Relaxed structures from a DFT study of CH2CHCH2 adsorbed on Al-terminated NiAl(100)

They can include metastable forms and reference structures, such as a clean host or a free molecule. Learned potentials proposed many of the starting structures, and made any amorphous part.

A slab (Al48C3H5Ni36), relaxed in rev-vdW-DF2 with the first 48 atoms held:
92
Lattice="10.3862 0 0 -3.9947 9.5872 0 0 0 25" pbc="T T F"
Al 1.997 0.4 6
Al 5.992 1.198 6
Al -0.399 1.997 6
Al 3.595 2.796 6
Al 7.59 3.595 6
Al 1.198 4.394 6
Al 5.193 5.193 6
Al -1.198 5.992 6
Al 2.796 6.791 6
Al 6.791 7.59 6
Al 0.399 8.389 6
Al 4.394 9.188 6
Ni 0 0 7.44
Ni 3.995 0.799 7.44
Ni 7.989 1.598 7.44
Ni 1.598 2.397 7.44
Ni 5.593 3.196 7.44
Ni -0.799 3.995 7.44
Ni 3.196 4.794 7.44
Ni 7.19 5.593 7.44
Ni 0.799 6.392 7.44
Ni 4.794 7.19 7.44
Ni -1.598 7.989 7.44
Ni 2.397 8.788 7.44
Al 1.997 0.4 8.881
Al 5.992 1.198 8.881
Al -0.399 1.997 8.881
Al 3.595 2.796 8.881
Al 7.59 3.595 8.881
Al 1.198 4.394 8.881
Al 5.193 5.193 8.881
Al -1.198 5.992 8.881
Al 2.796 6.791 8.881
Al 6.791 7.59 8.881
Al 0.399 8.389 8.881
Al 4.394 9.188 8.881
Ni 0 0 10.321
Ni 3.995 0.799 10.321
Ni 7.989 1.598 10.321
Ni 1.598 2.397 10.321
Ni 5.593 3.196 10.321
Ni -0.799 3.995 10.321
Ni 3.196 4.794 10.321
Ni 7.19 5.593 10.321
Ni 0.799 6.392 10.321
Ni 4.794 7.19 10.321
Ni -1.598 7.989 10.321
Ni 2.397 8.788 10.321
Al -0.382 1.989 11.745
Al 4.395 9.208 11.75
Al 2.003 0.399 11.78
Al 5.992 1.225 11.758
Al 3.623 2.812 11.794
Al 7.587 3.6 11.766
Al 1.215 4.386 11.783
Al 5.177 5.189 11.795
Al -1.208 6 11.774
Al 2.775 6.774 11.764
Al 6.787 7.569 11.771
Al 0.388 8.372 11.763
Ni 4.024 0.774 13.205
Ni 7.989 1.637 13.241
Ni -0.798 4.002 13.159
Ni 4.724 7.237 13.197
Ni 2.396 8.818 13.154
Ni 6.39 9.545 13.218
Ni 1.654 2.42 13.29
Ni 5.691 3.224 13.329
Ni 7.221 5.548 13.275
Ni 0.754 6.334 13.259
Ni -1.615 7.966 13.29
Ni 3.132 4.797 13.358
Al -0.373 1.969 14.495
Al 2.013 0.391 14.609
Al 5.999 1.17 14.605
Al 3.668 2.773 14.62
Al 5.175 5.25 14.597
Al 2.748 6.849 14.586
Al 6.733 7.563 14.599
Al 0.428 8.381 14.586
Al 4.372 9.219 14.601
Al -1.211 6.024 14.744
Al 7.679 3.579 14.777
Al 1.134 4.353 14.78
C -1.034 5.165 16.587
C 8.256 4.078 16.656
C 0.407 4.616 16.658
H 7.351 4.486 17.14
H 1.07 5.367 17.123
H 8.574 3.211 17.266
H 0.472 3.708 17.286
H -1.194 5.915 17.382

A slab (Al48C3H5Ni36), relaxed in rev-vdW-DF2 with the first 48 atoms held:
92
Lattice="10.3862 0 0 -3.9947 9.5872 0 0 0 25" pbc="T T F"
Al 1.997 0.4 6
Al 5.992 1.198 6
Al -0.399 1.997 6
Al 3.595 2.796 6
Al 7.59 3.595 6
Al 1.198 4.394 6
Al 5.193 5.193 6
Al -1.198 5.992 6
Al 2.796 6.791 6
Al 6.791 7.59 6
Al 0.399 8.389 6
Al 4.394 9.188 6
Ni 0 0 7.44
Ni 3.995 0.799 7.44
Ni 7.989 1.598 7.44
Ni 1.598 2.397 7.44
Ni 5.593 3.196 7.44
Ni -0.799 3.995 7.44
Ni 3.196 4.794 7.44
Ni 7.19 5.593 7.44
Ni 0.799 6.392 7.44
Ni 4.794 7.19 7.44
Ni -1.598 7.989 7.44
Ni 2.397 8.788 7.44
Al 1.997 0.4 8.881
Al 5.992 1.198 8.881
Al -0.399 1.997 8.881
Al 3.595 2.796 8.881
Al 7.59 3.595 8.881
Al 1.198 4.394 8.881
Al 5.193 5.193 8.881
Al -1.198 5.992 8.881
Al 2.796 6.791 8.881
Al 6.791 7.59 8.881
Al 0.399 8.389 8.881
Al 4.394 9.188 8.881
Ni 0 0 10.321
Ni 3.995 0.799 10.321
Ni 7.989 1.598 10.321
Ni 1.598 2.397 10.321
Ni 5.593 3.196 10.321
Ni -0.799 3.995 10.321
Ni 3.196 4.794 10.321
Ni 7.19 5.593 10.321
Ni 0.799 6.392 10.321
Ni 4.794 7.19 10.321
Ni -1.598 7.989 10.321
Ni 2.397 8.788 10.321
Al 1.999 0.413 11.779
Al 6.019 1.207 11.76
Al -0.395 2.005 11.784
Al 3.584 2.79 11.779
Al 7.606 3.604 11.778
Al 1.193 4.388 11.784
Al 5.163 5.184 11.764
Al -1.2 5.974 11.778
Al 2.785 6.773 11.765
Al 6.787 7.621 11.764
Al 0.402 8.36 11.76
Al 4.406 9.205 11.765
Ni 4.068 0.75 13.198
Ni 5.601 3.195 13.227
Ni 7.11 5.646 13.195
Ni 4.78 7.2 13.191
Ni -1.593 7.983 13.227
Ni 2.407 8.782 13.178
Ni 0.003 0.048 13.303
Ni 8.025 1.623 13.292
Ni 1.553 2.428 13.322
Ni 3.153 4.772 13.303
Ni 0.789 6.349 13.291
Ni -0.738 3.954 13.359
Al 2.069 0.393 14.58
Al 6.028 1.187 14.616
Al 3.629 2.733 14.58
Al 7.561 3.664 14.579
Al 5.154 5.201 14.618
Al -1.273 5.992 14.578
Al 2.811 6.827 14.602
Al 6.768 7.623 14.618
Al 0.424 8.36 14.616
Al 4.367 9.161 14.602
Al -0.417 1.965 14.749
Al 1.221 4.425 14.748
C -0.369 2.188 16.893
C 1.035 4.296 16.893
C 0.842 2.903 17.029
H 1.754 2.297 17.114
H 9.088 2.731 17.101
H 0.175 4.943 17.102
H -0.364 1.153 17.251
H 1.992 4.689 17.251
